First-principles data

When the reaction O-SiH(NMe2)2* + NH3 → O-Si(NH2)(NMe2)2* + H2 (co-reactant's ligand exchange; following O-H* + SiH(NMe2)3 → O-SiH(NMe2)2* + HNMe2; the grafted Si is bonded to one O of the surface) on α-cristobalite SiO2(101) with 4.9 single silanols per nm² (1.63 nm² cell) is calculated with rev-vdW-DF2//r²SCAN+rVV10 (remark: r2SCAN+rVV10 missed its lab check on barriers; a higher saddle may lie on the way), the E_a (from the adsorbed state) is 1.56 eV, the transition state energy E_TS referenced to the non-interacting reactants is 0.94 eV and the E(TS) − E(adsorbed products) is 1.02 eV.